DFT results

r2SCAN predicts that Hg2Hf2N in P-3m1 has a bulk modulus B_0 of 135 GPa.
r2SCAN+rVV10 gives TaCd2Na3O6 in C2/m a bulk modulus B_0 of 99 GPa.
r2SCAN predicts that GaFeMn4BaAs2 in P4/mmm has a bulk modulus B_0 of 68 GPa.
r2SCAN+rVV10 gives ordered Rb2Se0.5S2.5 in Pmc2_1 a bulk modulus B_0 of 19 GPa.